Computed values

At the r²SCAN level, the (11-20) surface of Be6NiZn (R-3m) (3.7 Å film) shows an average nearest-neighbor distance of 2.172 Å, a height difference between the highest and lowest nuclei in the film of 2.457 Å and a shortest interatomic distance of 2.105 Å.
At the LDA level, a (001)-oriented surface of Ti-V compound TiV (P4/nmm) (d_slab = 6.4 Å) shows a DOS near EF (about ±0.2 eV) of 1.203 states/eV per atom.
According to PET-OMat-S (machine-learned potential), Mg4Hf4Cu3AgZn4 (P-43m) has a formation energy of -0.15 eV atom⁻¹.
According to PET-OMAD-S (machine-learned potential), La3AuZn2 (P4/mmm) (remark: doubtful: it relaxed to a cell whose proportions differ from the given one's by over 8%; without LO-TO splitting) has a highest phonon wavenumber at q = 0 (without LO–TO splitting) of 119 cm^-1.
According to MACE-MPA-0 (machine-learned potential), Ti6C2O (P4_2/mnm) has an isotropic shear modulus μ (Hill approximation) of 102.9 GPa, an E_VRH of 264.9 GPa, a C11 of 307.1 GPa, a C12 of 182.9 GPa, a C13 of 130.3 GPa and a C33 of 366.9 GPa.
According to B3LYP, ZrTi2O6 (C2) has a calculated widest DOS gap near the Fermi level EF of 5.690 eV and a calculated energy gap between occupied and unoccupied states of 5.690 eV.
According to PBEsol, a neutral hydrogen interstitial defect (H_i) in Zr4SnC2Sb (P-6m2) (32-atom supercell, elemental reference states) has a formation enthalpy of 0.22 eV.
At the r²SCAN+D3(BJ) level, Zr3GeS2Se6 (P1) shows a DOS near EF (about ±0.4 eV) of 0.276 states/eV per atom.
At the r²SCAN level, Ag3PSe4 (Pmn2_1) shows an a of 7.957 Å, a unit cell dimension b of 7.334 Å, a cell length c of 6.672 Å, a density of 5.718 g/cm^3, an average nearest-neighbor distance of 2.373 Å and a mean nearest-neighbour (NN) distance of phosphorus for a coordination number of 4 of 2.233 Å.
At the HISS level, a (110) slab of strontium titanium fluoride (SrTiF6) (slab thickness of about 9 Å, indexed in the ordered cell, F atoms nearest the surface replaced with Cl) shows a calculated band gap of 2.41 eV.
According to r²SCAN, Zr12O3N (P312) has a cell volume per atom of 18.1 Å3/atom.
At the r²SCAN level, a neutral zirconium antisite on the hafnium site (Zr_Hf) in ordered Hf0.75Zr0.25C (Pm-3m) (64-atom supercell) (remark: doubtful: the k-mesh, or the interpolation on it, may be too coarse) shows a DOS near EF (about ±0.4 eV) of 0.096 states/eV per atom.
According to PBEsol, a (11-20) slab of rubidium beryllium phosphide (Rb4BeP2) (≈9-Å-thick layer, indices in the ordered crystal's lattice basis) has an electron affinity χ of 2.22 eV.
At the PBEsol level, ordered Hf0.25Ti0.75Zn2 (P3m1) shows an a of 5.035 Å and a cell length c of 8.078 Å.
According to r²SCAN, ordered LaLuTeSe0.5S0.5 (P2/m) has a B0 of 69 GPa.
According to HSE06, ordered W0.625Mo0.375 (P4/mmm) (remark: doubtful) has a DOS near EF (about ±0.2 eV) of 0.387 states/eV per atom.